## cadmium-doped Si₃Ge (P-4m2) containing 7.5×10²⁰ cm⁻³ of substitutional Cd_Ge (6.25% of that sublattice), ordered alloy, periodic array of neutral dopants, at the undoped r2SCAN lattice, no spin-orbit coupling
r2SCAN meta-GGA results
remark: not checked against measurements; its carriers are neither clearly free nor bound
energy shift of the bottom of the conduction band on doping, with the cores of the host atoms lined up: 0.097 eV
unfolded spectral weight of the conduction band minimum: 95 %
proportion of the CBM wavefunction residing on Cd: 2.7 %

## free-standing (011) slab of antipolar orthorhombic (Pbca) HfO₂ with 8 cation layers, indexed on a 10.0 × 5.2 × 5.0 Å cell, with 6 H2O taken up on each face per 72 Å² cell
r2SCAN+rVV10 results
remark: this method missed its lab check
surface formation energy (mean of both faces, relative to the crystal and free H2O at 0 K): -0.09 J/m^2
E_ads per H₂O on the clean slab (negative if exothermic): -1.715 eV

## CHCCHCHO_ads on rhodium (100)
RPBE//rev-vdW-DF2 results
remark: the same calculation in rev-vdW-DF2 missed its lab check
formation energy relative to CH₄(g), H₂O(g) and H₂(g): 5.43 eV

## Al_Zr defect near the interface between amorphous ZrO₂ and the amorphous Al₂O₃ beneath it, 1.3 Å into the amorphous ZrO2 from interface 1, at a site bonded to 7 O
HSE06 hybrid DFT results
remark: one site in one model; a metastable level; not converged with the cell's size; this method missed its lab check; includes rebonding
vertical CTL (0 → -1) referenced to the VBM of a-ZrO₂: 3.14 eV
lattice relaxation energy following the vertical 0 → -1 transition: 2.11 eV
1D configuration coordinate offset ΔQ, charge states 0/-1: 16.8 amu^½ Å

## HfSiO4 [I41/amd], B on Si's site next to N on O's site, charge +3, spin 1/2, about C1 symmetry, nucleus: Si with 4 O at 1.62 to 1.64 Å, 3.06 Å from the atom with the most spin
r2SCAN on HSE06 geometries results
remark: the isotropic part lacks core polarization
isotropic ²⁹Si hyperfine parameter A_iso: -0.06 MHz
anisotropic part b of the silicon-29 hyperfine interaction (where A∥ = a + 2b): -0.47 MHz

## inward diffusion of H at the Ru(0001) surface, the most weakly bound atom of an adsorbed layer of 10.5 H atoms/nm² (6 per cell), with the others left on the surface, from its most stable site up to 2.15 Å deep to that 2.15 to 4.3 Å deep
rev-vdW-DF2 results
remark: not checked against measurements; not the effective barrier, as the route passes a lower minimum that would trap the atom
transition-state energy relative to the initial state, excluding zero-point energy: 0.67 eV

## amorphous Si3N4 with 4.3 NH2 and 4.3 NH per nm², etch step (*N)2(*NH)Si(NH2) + HF(g) → (*N)(*NH)SiF(NH2) + *NH (HF breaking the Si-N back bond (to *N), with a neighbouring group of the surface as the proton's relay), at the Si that starts bonded to N at 1.71, N at 1.71, N at 1.81 and N at 1.85 Å, whose 1.85 Å bond breaks, 1.16 nm² cell
rev-vdW-DF2//r2SCAN+rVV10 results
remark: not checked against measurements; a proton is already shared or passed in the adsorbed state; one patch of a glass that a learned potential made; one site of one small amorphous model; the surface is metastable, as it has a lower form
adsorption energy of the pre-reaction complex (negative if exothermic): -0.92 eV

## amorphous mixed oxide of indium, gallium and zinc in the atomic proportions 3:2:1, In atom (neighbours O at 2.08, 2.12, 2.13, 2.33 and 2.38 Å; H at 1.93 Å; nearest metal In at 3.12 Å; 1.93 Å from the defect) at an O vacancy holding one H (charge +1; as H on metal; the missing O was bonded to 3 In and 1 Ga; nearest metals In at 2.1 Å, In at 2.3 Å, In at 2.3 Å, Ga at 2.4 Å and Ga at 3.7 Å)
HSE06 on r2SCAN geometries results
remark: such values missed their lab check, which had only other elements; a learned potential made the glass
indium-115 quadrupolar coupling C_Q: 352 MHz
electric field gradient asymmetry parameter: 0.37

## vapor-phase conversion of WO(CH₃)₂F₂ and Al(CH₃)₃ into WO(CH₃)₃F and Al(CH₃)₂F by exchange of ligands
ωB97M-V//ωB97X-D3(BJ) results
remark: not checked against measurements
ΔH of reaction at 298 K: -49.3 kJ mol⁻¹
reaction free energy ΔG at 100 °C and 1 bar: -56.0 kJ mol⁻¹
reaction free energy ΔG at 200 °C and 1 bar: -57.2 kJ mol⁻¹
reaction free energy ΔG at 300 °C and 1 bar: -58.3 kJ mol⁻¹
reaction free energy ΔG at 400 °C and 1 bar: -59.2 kJ mol⁻¹

## a-SiO₂ with F at an areal density of 4.1 × 10¹⁴ cm⁻², etch step (*O)SiF3 + HF(g) + H2O(g) → *OH + H2O(g) + SiF4(g) (HF breaking the last Si-O back bond, with H2O as the proton's relay; once the site has reacted with 1 HF), at the Si that starts bonded to F at 1.56, F at 1.57, F at 1.57 and O at 1.61 Å, whose 1.61 Å bond breaks, 1.45 nm² cell
r2SCAN+rVV10 results
remark: one patch of a glass that a learned potential made; one site of one small amorphous model; the saddle may be that of another motion; the surface is metastable, as it has a lower form; charges from the smooth valence density
atoms-in-molecules charge on the reacting silicon atom in the transition structure: 3.30 e
atoms-in-molecules charge on the reacting fluorine atom in the transition structure: -0.84 e

## bare Ni(111) surface, ordered monolayer of the alcohol C10H5F17O (R-OH → RO* + ½ H2, R = 1H,1H,2H,2H-perfluorodecyl)
optB88-vdW on rev-vdW-DF2 geometries results
remark: not checked against measurements; a small difference, which magnifies errors
grafting energy per additional molecule between grafting densities of 2.40 and 2.75 nm⁻² (negative = favourable): -1.3 eV
grafting energy per additional molecule between grafting densities of 2.75 and 3.21 nm⁻² (negative = favourable): -2.4 eV

## F on O's site in amorphous In-Ga oxide (In:Ga = 3:1), at an O site originally bonded to Ga at 2.01 Å, In at 2.07 Å, In at 2.08 Å, In at 2.28 Å
HSE06 hybrid DFT results
remark: a learned potential made the glass; not checked against measurements; one site in one model
Fermi level, counted upwards from the conduction band minimum, at which the ion takes two electrons and parts into a neutral O vacancy and a distant ion (charge +1): 0.63 eV

## Ni₂Al₃ [P3̄m1, No. 164], molybdenum diffusion by exchange with a vacancy, on Ni's site, paired with a vacancy of Ni
r2SCAN meta-GGA results
remark: not checked against measurements
Eb(solute–vacancy), with Eb > 0 for attraction: 1.00 eV

## BN in the cubic F-43m structure with 1.56% of the B atoms replaced by Ge (1.3×10²¹ cm⁻³), periodic array of neutral dopants, at the undoped r2SCAN lattice, no spin-orbit coupling
LAK on r2SCAN geometries results
remark: not checked against measurements
εF − εc for the undoped host with a jellium background at matched electron concentration: 0.468 eV

## amorphous form of In₂O₃, O atom (bonded to 4 In; 3.92 Å from the defect) at an O vacancy with one H 2.1 Å away (charge -1; as H on metal; the missing O was bonded to 3 In; the metals nearest to the vacant site are In at 1.6 Å, In at 1.8 Å, In at 2.1 Å, In at 3.6 Å and In at 3.8 Å)
HSE06 on r2SCAN geometries results
remark: such values missed their lab check; a learned potential made the glass; it may ionize in a larger cell; metals trap two of the electrons, and in HSE06 such forms are almost never as stable as charge +1
oxygen-17 quadrupolar coupling C_Q: -2.27 MHz

## amorphous Ga₂O₃ network, reaction Ga-O + H2 → Ga-H + H-O of one molecule with one Ga-O bond, at one 1.79 Å bond picked for a low transition state, with the attacked Ga bonded to 4 O, and the leaving O to 2 Ga at an angle of 103° to the bond
r2SCAN on r2SCAN+rVV10 geometries results
remark: barely checked against measurements; a learned potential made the glass; other bonds change too; probably about 0.2 eV too low, to judge by coupled cluster on molecules; the search is unsure in glasses with a metal; reducing the cations instead may be far more favourable; includes a lasting rearrangement of the glass
transition-state energy relative to the gas-phase molecule and pristine glass: 0.51 eV

## substitutional carbon (C_O) with additional hydrogen near the a-Al₂O₃/a-InGaZn₄O₇ heterointerface, 1.9 Å into the amorphous InGaZn4O7 from interface 1
r2SCAN meta-GGA results
remark: one site in one model; one charge is only metastable; the glass itself may hold the carrier; the passivant doesn't stay bonded at the defect; includes a wider rearrangement of the stack; its depth differs with its charge; the same calculation in HSE06 missed its lab check
(+3/+2) charge transition level above the VBM of amorphous InGaZn₄O₇: 1.35 eV

## the gas-phase ligand exchange ZrHF3 + BH3 → ZrH2F2 + BH2F
collision-limit rate theory on PBE0-D3(BJ)//ωB97X-D3(BJ) results
remark: not checked against measurements; no saddle was found, and the real rate may be far lower; the pair may be trapped as a complex
log10 of an upper limit on the rate constant (cm³ molecule⁻¹ s⁻¹) at 100 °C in the high-pressure limit: -19.9
log10 of an upper limit on the rate constant (cm³ molecule⁻¹ s⁻¹) at 200 °C in the high-pressure limit: -17.5
log10 of an upper limit on the rate constant (cm³ molecule⁻¹ s⁻¹) at 300 °C in the high-pressure limit: -15.9
log10 of an upper limit on the rate constant (cm³ molecule⁻¹ s⁻¹) at 400 °C in the high-pressure limit: -14.7

## clean Co(0001) surface, surface Co atom (bonded to 9 Co, and to C and Co of the adsorbate; level with the adsorbate-free surface's top heavy atom; one of 2 alike) beside intact adsorbed CoCp(CO)2, coverage 1.19 per nm²
r2SCAN ΔSCF on r2SCAN+rVV10 geometries results
remark: its lab check passed, but had no case like this; about the mean of a spin-split line
Co 2p3/2 BE shift from the substrate signal: -0.07 eV
Co 2p3/2 initial-state shift vs. the substrate line: -0.14 eV
final-state component of the Co 2p3/2 CLS (referenced to the substrate line): 0.07 eV

## indium vacancy near the interface of (110)-oriented In₀.₅Ga₀.₅As with Al₂O₃, 7.0 Å into the In0.5Ga0.5As from interface 2, the lower (110) face of In0.5Ga0.5As against Al2O3, at a site bonded to 4 As, Fermi level at the VBM of In0.5Ga0.5As, against tetragonal In
r2SCAN meta-GGA results
remark: one site in one model; the defect moves or rebonds away from this site; not checked against measurements
formation energy of the defect with charge q = +3: 3.50 eV
formation energy of the defect with charge q = +2: 3.62 eV
formation energy of the defect with charge q = +1: 3.17 eV

## amorphous mixed oxide of indium, gallium and zinc in the atomic proportions 1:2:1, Ga atom (bonded to 4 O; 3.75 Å from the defect) at an O vacancy (charge 0; the missing O was bonded to 2 Ga and 2 Zn; nearest metals Ga at 1.3 Å, Zn at 1.8 Å, Zn at 2.0 Å, Ga at 2.4 Å and Ga at 3.2 Å)
HSE06 on r2SCAN geometries results
remark: such values missed their lab check; a learned potential made the glass; includes a lasting rearrangement of the glass
⁷¹Ga quadrupolar coupling constant C_Q: 17.4 MHz

## surface reaction cyclo[CH₂CH₂CH₂CH₂CH₂]* -> cyclo[CH₂CH₂CH₂CH₂CH]* + H* on the (110) face of D0₂₃ ZrAl₃, Al-terminated
RPBE//rev-vdW-DF2 results
remark: not checked against measurements
ΔEr (each adsorbed species calculated separately): 0.44 eV

## the second transition state in the aqueous cleavage of the Si-O bond of Si(OH)2-O in the ring Si(OH)2O(SiH2O) (a cluster model of strained SiO2) by H3PO4 with H3O⁺, 3 further explicit waters, etchant at 1 mol/L, its parts already together, associative path; at this point: Si-O breaks and H transfer
ωB97M-V/SMD//B3LYP-D4 results
WBI(Si–O_leaving): 0.39
central Si atomic charge (IAO): 1.89 e
IAO charge q(O) of the leaving atom: -0.92 e

## silicon nitride wet-etch step in which water, aided by H₃PO₄, cleaves the Si-N bond of the model cluster SiF₃-NHSi(NH₂)₃ in aqueous solution, 3 further explicit waters, etchant at 1 mol/L, associative path
r2SCAN-D4/SMD//B3LYP-D4 results
remark: this method missed its lab check; ωB97M-V's Si-N barriers are far below those from measured etch rates
Gibbs energy of activation at 25 °C taken as the largest increase from the reactants or any preceding minimum: 16.9 kJ mol⁻¹
log₁₀(k_TST/s⁻¹) per bond (25 °C, [etchant] = 1 M): 9.8

## polar orthorhombic (Pca21) ZrO₂ with Ga on 6.25% of the cation sites and compensating vacancies on 1.56% of the O sites, (111) film at 0% biaxial strain, one quasi-random Zr30Ga2O63 cell, uniform polarization reversal with oxygen crossing the cation planes, through Pbcm
r2SCAN+rVV10 results
remark: not checked against measurements
energy barrier to polarisation reversal, ΔEb: 127.6 meV per formula unit
relative energy of the reversed state (initial state = 0, dopants not redistributed): 9.9 meV per formula unit
Ps along c (ΔP/2): 71.7 μC/cm²
spontaneous polarization in the film thickness direction: 41.8 μC/cm²

## the aqueous cleavage of the Si-N bond of Si(OSiH3)3-NHSiH3 (a cluster model of silicon oxynitride) by HF with H3PO4, 3 further explicit waters, etchant at 1 mol/L, its parts already together, associative path
LC-ωPBE-D3(BJ)/SMD//B3LYP-D4 results
remark: this method missed its lab check; ωB97M-V's Si-N barriers are far below those from measured etch rates
Gibbs energy of activation at 25 °C taken as the largest increase from the reactants or any preceding minimum: 53.0 kJ mol⁻¹
lg(k/s⁻¹) per bond from Eyring theory at 25 °C and c(preassociated etchant) = 1 mol/L: 3.5

## bare (100)-oriented germanium surface with asymmetric dimers in a primitive (2×2) pattern, surface Ge atom (bonded to 3 Ge, and to N of the adsorbate; 0.7 Å below the adsorbate-free surface's top heavy atom; one of 2 alike) beside the adsorbed product of the step N2H4 → NHNH2* + H* (N2H4 dissociates at a bond to H), coverage 0.78 per nm²
r2SCAN ΔSCF on r2SCAN+rVV10 geometries results
remark: a 3p hole stands in for the 3d one; the product may have lower forms
Ge 3d5/2 binding energy (referenced to the vacuum level of the adsorbate-free surface, calibrated to one measured line): 34.22 eV
Ge 3d5/2 BE shift from the substrate signal: 0.42 eV
Ge 3d5/2 initial-state shift vs. the substrate line: 0.27 eV
final-state component of the Ge 3d5/2 CLS (referenced to the substrate line): 0.15 eV

## atomic sulfur (one atom) on free-standing perfect graphene
rev-vdW-DF2 on r2SCAN+rVV10 geometries results
remark: barely checked against measurements
E(host) + E(free atom) − E(host + atom) at the lowest-energy site: 0.84 eV

## clean Mo(110) surface, band of the symmetric C-H stretch of CH3 bonded to Al (one mode per cell) at the reacting site after the step AlMe2(OiPr) → AlMe(OiPr)* + Me*, 1.1 nm² cell
DFT (PBEsol) results
remark: such values missed their lab check in r2SCAN+rVV10; the product may have lower forms
wave number (harmonic): 2936 cm-1

## tetragonal rutile SnO₂, iron dopant on a tin site, in its lowest form at each charge
DD-r2SCAN results
remark: not checked against measurements
ε(0/-) − Ev: 1.27 eV
pressure dependence of the (0/-1) level above EV, d(ET − EV)/dP: 19 meV/GPa
pressure coefficient of the depth of the (0/-1) charge transition level below the conduction band edge: 34 meV/GPa

## amorphous mixed oxide of indium, gallium and zinc in the atomic proportions 10:1:1, In atom (bonded to 5 O at 2.06 to 2.30 Å), defect-free, quenched sample 6
r2SCAN with semicore states results
remark: such values missed their lab check, which had only other elements; a learned potential made the glass
indium-115 quadrupolar coupling C_Q: -203 MHz

## bare Si0.5Ge0.5(100), with buckled dimers (p(2×2)), one impact of a neutral 50 eV Ar atom, incident at 55° from the normal, on a line that passes 0.66 Å from Si 3.0 Å below the top and 1.91 Å from Si 1.8 Å below the top, slab at 0 K, depths below the host's highest atom, negative above it
r2SCAN molecular dynamics results
remark: one trajectory, not a mean
potential energy change ΔV at 0.8 fs along the trajectory: -0.04 eV
potential energy change ΔV at 5 fs along the trajectory: -0.02 eV
potential energy change ΔV at 9.2 fs along the trajectory: 0.05 eV
potential energy change ΔV at 13.4 fs along the trajectory: 0.24 eV
potential energy change ΔV at 17.6 fs along the trajectory: 0.70 eV
potential energy change ΔV at 21.8 fs along the trajectory: 1.53 eV